Within ωB97M-V//ωB97X-D3(BJ), the gas-phase addition Nb((CH3)3CN)(N(CH3)2)3 + Si2H6 → Nb(SiH3NC(CH3)3)(N(CH3)2)3(SiH3) is found to have a Eckart tunneling factor at the highest transition state (100 °C) of 1, a Eckart tunneling factor at the highest transition state (200 °C) of 1, a Eckart tunneling factor at the highest transition state (300 °C) of 1 and a Eckart tunneling factor at the highest transition state (400 °C) of 1.
the gas-phase addition WOF4 + SiCl(CH3)3 → W(Si(CH3)3(O))ClF4 was studied in ωB97M-V//ωB97X-D3(BJ), where its Eckart tunneling factor at the highest transition state (100 °C) equals 1, its Eckart tunneling factor at the highest transition state (200 °C) equals 1, its Eckart tunneling factor at the highest transition state (300 °C) equals 1 and its Eckart tunneling factor at the highest transition state (400 °C) equals 1.
Within ωB97M-V//ωB97X-D3(BJ), the gas-phase protolysis SiHCl3 + HBr → SiBrCl3 + H2 is found to have a Eckart tunneling factor at the highest transition state (100 °C) of 1.7, a Eckart tunneling factor at the highest transition state (200 °C) of 1.4, a Eckart tunneling factor at the highest transition state (300 °C) of 1.3 and a Eckart tunneling factor at the highest transition state (400 °C) of 1.2.
Within ωB97M-V//ωB97X-D3(BJ), the gas-phase insertion Si(CH3)3(N(CH3)2) + SiHCl → CH3N(CH3)Si(CH3)2SiHClCH3 is found to have a Eckart tunneling factor at the highest transition state (100 °C) of 1.1, a Eckart tunneling factor at the highest transition state (200 °C) of 1, a Eckart tunneling factor at the highest transition state (300 °C) of 1 and a Eckart tunneling factor at the highest transition state (400 °C) of 1.